r2SCAN predicts that an In atom (with a share of the trapped electrons; neighbours O at 2.16, 2.17, 2.18, 2.23 and 2.33 Å; nearest metal In at 3.15 Å; 2.03 Å from the defect) at an O vacancy (charge 0; the missing O was bonded to 3 In; nearest metals In at 1.9 Å, In at 2.0 Å, In at 2.3 Å, In at 3.5 Å and In at 3.8 Å) in non-crystalline In–Ga–Zn oxide with [In]:[Ga]:[Zn] = 10:1:1 (remark: such values missed their lab check, which had only other elements; a learned potential made the glass; it may ionize in a larger cell) has a quadrupole coupling C_Q of ¹¹⁵In of 64 MHz and a field-gradient asymmetry η of 0.84.
r2SCAN predicts that an In atom (bonded to 4 O; 3.29 Å from the defect) at an O vacancy holding one H (charge -1; as H on metal; the missing O was bonded to 1 In, 1 Ga and 2 Zn; nearest metals Ga at 1.9 Å, Zn at 2.0 Å, In at 2.2 Å, Zn at 2.7 Å and Ga at 3.5 Å) in amorphous InGaZnO4 with a low mass density of 5.53 g cm⁻³ (remark: such values missed their lab check, which had only other elements; a learned potential made the glass; it may ionize in a larger cell; metals trap two of the electrons, and in HSE06 such forms are almost never as stable as charge +1) has a quadrupole coupling C_Q of ¹¹⁵In of -197 MHz and a field-gradient asymmetry η of 0.68.